{"compound": "FeCo8", "space_group": "I4/mmm", "system": "dilute Rh solute", "method": "r2SCAN", "heat of solution of Rh [eV]": -0.33, "heat of solution of Rh at saturation [eV]": -0.27, "change of volume by one atom of Rh [Å³]": 3.5}